1. hydrogen-covered AlN(000$\bar{1}$), neutral Sb atom on N's site, H on three of every four top atoms, 1.00 nm² cell: r2SCAN+rVV10 (remark: includes a rearrangement of the surface) mean length of the Sb atom's bonds to the host (in the top atomic layer (a covered site)) 2.76 Å, mean length of the Sb atom's bonds to the host (in the top atomic layer (a threefold site)) 2.63 Å, mean length of the Sb atom's bonds to the host (in the third atomic layer) 2.41 Å, mean length of the Sb atom's bonds to the host (in the fifth atomic layer) 2.39 Å
2. amorphous In-Ga-Zn oxide (In:Ga:Zn = 3:2:1), In atom (bonded to 6 O at 2.07 to 2.29 Å) (the lower in coupling of 2 such), defect-free, quenched sample 5: DFT-r2SCAN (remark: such values missed their lab check, which had only other elements; a learned potential made the glass) nuclear quadrupole interaction constant C_Q(¹¹⁵In) -269 MHz, η (EFG) 0.39
3. an O vacancy near the interface of HfO2 on Ge(001), 1.2 Å into the amorphous HfO2 from interface 1, the upper (001) face of Ge against HfO2, total charge +1, reaction: H in the O vacancy → the vacancy + H on a nearby anion: HISS + transition-state theory with a kT/h prefactor (remark: one path at one site in one model; the products have a lower arrangement; not checked against measurements) log10 of the ZPE-corrected reverse rate constant in s⁻¹ at 125 °C 7.6, log10 of the ZPE-corrected reverse rate constant in s⁻¹ at 400 °C 10.0
4. amorphous Ga-Zn oxide (Ga:Zn = 2:1), O atom (bonded to 2 Ga and 1 Zn; 3.20 Å from the defect) at interstitial H (charge +1; as a hydroxyl; nearest metals Ga at 2.3 Å, Ga at 2.4 Å, Ga at 2.6 Å, Zn at 2.6 Å and Zn at 3.0 Å): DFT-r2SCAN (remark: such values missed their lab check; a learned potential made the glass) nuclear quadrupole coupling constant C_Q of ¹⁷O 5.16 MHz, η (EFG) 0.54
5. chlorine adatom on a free-standing trigonal-prismatic (2H) WTe$_2$ monolayer: DFT-HSE06 (remark: such values missed their lab check) (+1/0) thermodynamic transition level above the valence band edge 0.34 eV, donor ionization energy (+1/0) 1.19 eV, (+1/0) charge transition level relative to the vacuum level -4.66 eV, acceptor ionization energy (0/-1) 0.45 eV, (0/-1) thermodynamic transition level below the conduction band edge 1.07 eV, (0/-1) charge transition level relative to the vacuum level -4.54 eV
6. clean Ta(110), surface Ta atom (bonded to 10 Ta, and to 3 C of the adsorbate; 0.2 Å above the adsorbate-free surface's top heavy atom) beside the adsorbed product of the step RuCp2 → Ru(C5H5)* + C5H5*, surface coverage 0.81 nm⁻²: PBEsol ΔSCF on r2SCAN+rVV10 geometries (remark: its lab check passed, but had no case like this; the product may have lower forms) BE(Ta 4f7/2) relative to the Fermi edge with single-line experimental calibration 22.02 eV, XPS chemical shift of Ta 4f7/2 from the substrate component 0.45 eV
7. zinc-blende SiGe (space group F-43m), Mn on Si's site, an ordered alloy, charge +1, spin 1, about Td symmetry, nucleus: Mn with 4 Ge at 2.51 Å, part of the defect and with the most spin: PBEsol on HSE06 geometries (remark: may be spin-contaminated) atomic spin population (Voronoi partitioning) 3.494 electrons
8. hafnium silicate (space group I4$_1$/amd), vacancy–Si complex (VO–SiHf), charge +1, spin 1/2, about Cs symmetry, nucleus: O with 2 Si at 1.65 to 1.98 Å and 1 Hf at 2.25 Å, 3.98 Å from the atom with the most spin: DFT-HSE06 (remark: this charge is never the stable one) ¹⁷O Fermi contact term -6.31 MHz, axial component of the ¹⁷O hyperfine tensor, (A∥ − A$_{iso}$)/2 -1.01 MHz, C$_Q$(¹⁷O) 5.18 MHz, quadrupole asymmetry parameter 0.30, atomic spin population (Voronoi partitioning) 0.022 electrons, atomic s spin population ρ$_s$ (PAW sphere) 0.001 electrons
9. amorphous In-Ga-O with In:Ga = 1:1, In atom (bonded to 6 O; 3.68 Å from the defect) at an O vacancy holding one H (charge +1; as H on metal; the missing O was bonded to 1 In and 2 Ga; nearest metals Ga at 1.6 Å, In at 2.1 Å, Ga at 2.1 Å, In at 3.5 Å and Ga at 3.7 Å): DFT-r2SCAN (remark: such values missed their lab check, which had only other elements; a learned potential made the glass) nuclear quadrupole interaction constant C_Q(¹¹⁵In) -202 MHz, η (EFG) 0.34
10. SnO2 (P42/mnm) with I on 3.12% of the O sites (1.7×10²¹ cm⁻³), periodic array of neutral dopants, at the undoped r2SCAN lattice, site symmetry m, no spin-orbit coupling: HSE06 on r2SCAN geometries (remark: this method missed its lab check; the host is distorted throughout the cell; another form is close in energy, and other methods may prefer it) increase in the optical gap ΔE$_g$,opt (undoped host, rigid bands, equal electron density) 1.856 eV, rigid-band conductivity effective mass of the pure host at the same free-electron density 0.430 m₀, unscreened Drude plasma frequency of the pure host with equivalent rigid-band electron doping 2.35 eV
11. amorphous SiOₓ with x = 1.5 (modelled as Si44O66), one HF molecule, at one cell's lowest site, centred 2.51 Å from the nearest atom of the undisturbed glass, closest contact H to O 1.59 Å: rev-vdW-DF2 on r2SCAN+rVV10 geometries (remark: not checked against measurements; the glass is a bond-switching model) dissolution energy (referenced to the free gas, negative if favorable) -0.44 eV
12. shorted metal-ferroelectric-metal structure of Pca2_1 Hf$_{0.5}$Zr$_{0.5}$O$_2$(111) with Ru(0001) as top and bottom electrodes, 6 cation planes thick, ordered alloy, hcp Ru strained to fit the film, single domain, polarization counted from cubic fluorite, with Ga in place of all the outermost cations and 1/2 O removed for each outermost cation at its top interface, polarized away from the top interface: RPBE on r2SCAN+rVV10 geometries (remark: the same calculation in HSE06 missed its lab check) Φ$_n$ (P pointing away from the interface) 1.99 eV, E$_C$ − E$_F$ at the interface that the polarisation points towards 1.81 eV, hole Schottky barrier height with polarization pointing away from the interface 2.06 eV, hole barrier height for polarization directed toward the interface 2.24 eV